First-principles data

ZrCoPt2 [P4/mmm], neutral Co vacancy, 32-atom cell, from the pure elements
functional: PBEsol
formation energy: 1.1 eV

Co3NiSiGe [Pmn21], neutral Ni-on-Co antisite (next to 5 Co, 3 Ge, 3 Ni and 2 Si), 24-atom cell, from the pure elements
functional: PET-OMat-S (machine-learned potential)
formation energy: -0.2 eV

Ag5Al3 [P-4m2], neutral Ag vacancy (site 1 of 4), 32-atom cell, Ag-rich
functional: OFR2
remark: doubtful: it includes the strain energy of another functional's geometry
formation energy: 0.8 eV

rhombohedral Sc4Pt3Ag [R-3m], neutral platinum vacancy defect (14-fold site), 32-atom cell, chemical potentials of the pure elements
functional: PET-OMat-S (machine-learned potential)
formation energy: 2.7 eV

Ca2CuN2 [I4/mmm], neutral Cu-on-Ca antisite, 25-atom cell, from the pure elements
functional: PBEsol
formation energy: 3.9 eV

monoclinic BeCdHgTe3 [Cm], neutral hydrogen at an interstitial site, 36-atom cell, chemical potentials of the pure elements
functional: r2SCAN+SOC
remark: doubtful: it includes the strain energy of another functional's geometry
formation energy: 1.8 eV

hexagonal Y10Sn3As3 [P-62m], neutral arsenic antisite on the tin site, 32-atom cell, chemical potentials of the pure elements
functional: HSE06
remark: doubtful: it includes the strain energy of another functional's geometry
formation energy: -0.9 eV

orthorhombic ordered La2S0.5Se2.5 [Immm], neutral lanthanum vacancy defect (next to 6 Se), 30-atom cell, chemical potentials of the pure elements
functional: PBEsol
formation energy: 8.1 eV

monoclinic Sc6Cu2O [P21/c], neutral hydrogen at an interstitial site, 36-atom cell, chemical potentials of the pure elements
functional: PBEsol
formation energy: -0.7 eV

monoclinic NbVMo8Si6 [C2], neutral silicon vacancy defect (next to 8 Mo and 2 Si), 32-atom cell, chemical potentials of the pure elements
functional: PBEsol
formation energy: 2.6 eV

Ge9Si7 [Cm], neutral Si vacancy (site 1 of 7), 48-atom cell, Si-rich
functional: HSE06
remark: doubtful: it includes the strain energy of another functional's geometry
formation energy: 3.5 eV

hexagonal Nb4WC2N3 [P-6m2], neutral niobium antisite on the tungsten site, 40-atom cell, chemical potentials of the pure elements
functional: PBEsol
formation energy: -1.8 eV

trigonal ordered HfTa0.5Nb1.5N3 [P3m1], neutral niobium vacancy defect (site 1 of 3), 48-atom cell, chemical potentials of the pure elements
functional: r2SCAN+SOC
remark: doubtful: it includes the strain energy of another functional's geometry
formation energy: 2.8 eV

orthorhombic ordered W0.25Mo0.75Se1.5Te0.5 [Imm2], neutral selenium vacancy defect (site 2 of 3), 24-atom cell, chemical potentials of the pure elements
functional: MS0
remark: doubtful: it includes the strain energy of another functional's geometry
formation energy: 3.1 eV

trigonal ordered In0.875Al0.125N [P3m1], neutral indium vacancy defect (site 3 of 7), 48-atom cell, chemical potentials of the pure elements
functional: r2SCAN
formation energy: 6.5 eV

orthorhombic Pd5Au2Cu [Pbam], neutral gold antisite on the copper site, 32-atom cell, chemical potentials of the pure elements
functional: HSE06
remark: doubtful: it includes the strain energy of another functional's geometry
formation energy: 0.3 eV

TaAu4 [C2/m], neutral Au vacancy (site 2 of 2), 30-atom cell, Au-rich
functional: r2SCAN+SOC
remark: doubtful: it includes the strain energy of another functional's geometry
formation energy: 0.6 eV

AgCu2SbSe4 [I-42m], neutral Ag-on-Se antisite, 32-atom cell, from the pure elements
functional: LDA
remark: doubtful: it includes the strain energy of another functional's geometry
formation energy: 1.2 eV

W3MoC4 [P-6m2], neutral Mo vacancy, 32-atom cell, from the pure elements
functional: revTPSS
remark: doubtful: it includes the strain energy of another functional's geometry
formation energy: 6.4 eV

trigonal HfPtS2Se2 [P-3m1], neutral hafnium antisite on the platinum site, 24-atom cell, chemical potentials of the pure elements
functional: r2SCAN-L
remark: doubtful: it includes the strain energy of another functional's geometry
formation energy: -2.5 eV

trigonal Zr3CoPtNiAl3 [P3], neutral zirconium vacancy defect, 27-atom cell, chemical potentials of the pure elements
functional: PET-OMat-S (machine-learned potential)
formation energy: 3.3 eV

hexagonal IrNi5 [P-62m], neutral iridium vacancy defect, in the iridium-rich limit, using a cell of 36 atoms
functional: PBEsol
formation energy: 1.8 eV

orthorhombic ZrTi2VN4 [F222], neutral nitrogen vacancy defect (next to 3 Ti, 1 V and 2 Zr), 32-atom cell, chemical potentials of the pure elements
functional: MACE-MPA-0 (machine-learned potential)
formation energy: 2.4 eV

trigonal ordered In0.375Ga0.625Se0.75S0.25 [P3m1], neutral sulfur antisite on the indium site (site 1 of 3), 48-atom cell, chemical potentials of the pure elements
functional: rVV10
formation energy: 2.0 eV

triclinic Cs2Hg3Ge2S8 [P-1], neutral hydrogen at an interstitial site, 30-atom cell, chemical potentials of the pure elements
functional: PBEsol
formation energy: 1.1 eV

rhombohedral SrLaPSe [R3m], neutral selenium antisite on the phosphorus site, 28-atom cell, chemical potentials of the pure elements
functional: r2SCAN
remark: doubtful
formation energy: -1.4 eV

hexagonal Ti6PtTe2 [P-62m], neutral tellurium vacancy defect, 27-atom cell, chemical potentials of the pure elements
functional: r2SCAN
formation energy: 4.2 eV

hexagonal Mn5FeGe3 [P63/mcm], neutral iron vacancy defect, 36-atom cell, chemical potentials of the pure elements
functional: PBEsol
formation energy: 0.6 eV

hexagonal NbCuSe2 [P63mc], neutral hydrogen at an interstitial site, 32-atom cell, chemical potentials of the pure elements
functional: r2SCAN
formation energy: 0.7 eV

tetragonal Ru2InSn [P4/mmm], neutral tin vacancy defect, 32-atom cell, chemical potentials of the pure elements
functional: r2SCAN+D3(BJ)-ATM
remark: doubtful
formation energy: 3.4 eV

tetragonal SrMg5Y4 [P4/mmm], neutral magnesium vacancy defect (site 3 of 3), 40-atom cell, chemical potentials of the pure elements
functional: PET-OMAD-S (machine-learned potential)
formation energy: 1.3 eV

cubic HfMn4Ga [F-43m], neutral gallium antisite on the hafnium site, 24-atom cell, chemical potentials of the pure elements
functional: PBEsol
formation energy: 1.9 eV